DFT results

SrLa5Ag6 (Cmmm, orthorhombic), (100) face, film thickness 8.0 Å | DFT (PBEsol) | surface energy 0.8 J m-2
In2Al2PAs3 (P3m1), (11-20) surface, 8.2 Å film | DFT (PBEsol) | surface energy 0.5 J m-2
LiNbWO6 (P-421m), (100) surface, 7.0 Å film | optB88-vdW (remark: doubtful: it includes the strain energy of another functional's geometry) | surface energy 1.1 J m-2
Hf2Rh6C (Fm-3m, cubic), (111) face, film thickness 13.7 Å | DFT (PBEsol) | surface energy 2.6 J m-2
Li2BaSrBi2 (P-3m1), (11-20) surface, 4.9 Å film | DFT-LDA (remark: doubtful: it includes the strain energy of another functional's geometry) | surface energy 0.7 J m-2
BaHfAu2Ga2 (P-6m2, hexagonal), (11-20) face, film thickness 8.9 Å | DFT (PBEsol) | surface energy 1.3 J m-2
PbCd3S4 (Cm, monoclinic), (010) face, film thickness 8.4 Å | DFT (PBEsol) | surface energy 0.3 J m-2
Hg2ZnS3 (Cmc21), (010) surface, 7.0 Å film | DFT (r2SCAN) | surface energy 0.3 J m-2
V2Mo3Cr4 (P-3m1), (10-10) surface, 3.6 Å film | DFT-LDA (remark: doubtful: it includes the strain energy of another functional's geometry) | surface energy 3.5 J m-2
VNi8 (I4/mmm, tetragonal), (100) face, film thickness 11.1 Å | DFT (PBEsol) | surface energy 2.9 J m-2
Ir2CoPt (P4mm, tetragonal), (110) face, film thickness 5.7 Å | vdW-DF-C09 (remark: doubtful: it includes the strain energy of another functional's geometry) | surface energy 3.5 J m-2
Mg2GaGe (P21/m, monoclinic), (010) face, film thickness 4.0 Å | PET-MAD-S 1.6 (machine-learned potential) | surface energy 0.7 J m-2
Nb3CN2 (P21, monoclinic), (010) face, film thickness 15.6 Å | r2SCAN+D3(BJ) | surface energy 3.0 J m-2
LaHfGe3 (P63/mmc), (11-20) surface, 12.8 Å film | PET-MAD-S 1.6 (machine-learned potential) | surface energy 1.3 J m-2
SrMg2Zn2In2 (R-3m, rhombohedral), (11-20) face, film thickness 11.5 Å | GAM (remark: doubtful: it includes the strain energy of another functional's geometry) | surface energy 0.3 J m-2
Fr2Zn2Te3 (C2/m), (010) surface, 4.5 Å film | mBEEF (remark: doubtful: it includes the strain energy of another functional's geometry) | surface energy 0.1 J m-2
Pd4CuSn (C2/m, monoclinic), (010) face, film thickness 17.2 Å | MACE-MPA-0 (machine-learned potential) | surface energy 1.3 J m-2
LaNiGa3 (I-4m2, tetragonal), (100) face, film thickness 8.4 Å | DFT (PBEsol) | surface energy 1.2 J m-2
Ti2CuAl4 (R3m, rhombohedral), (11-20) face, film thickness 4.2 Å | WC (remark: doubtful: it includes the strain energy of another functional's geometry) | surface energy 1.6 J m-2
BaCuPS4 (I-4, tetragonal), (100) face, film thickness 6.8 Å | DFT (r2SCAN) | surface energy 0.2 J m-2
Cs2VOF5 (I4mm, tetragonal), (100) face, film thickness 12.4 Å | DFT (PBEsol) | surface energy 0.1 J m-2
Al2Cu (P21/m, monoclinic), (010) face, film thickness 5.6 Å | EAM (force field) | surface energy 1.4 J m-2
Mg2ZnN2 (C2/m, monoclinic), (100) face, film thickness 13.9 Å | DFT (r2SCAN) | surface energy 1.3 J m-2
BaSbAs (P21/m, monoclinic), (010) face, film thickness 10.7 Å | HISS (remark: doubtful: it includes the strain energy of another functional's geometry) | surface energy 0.5 J m-2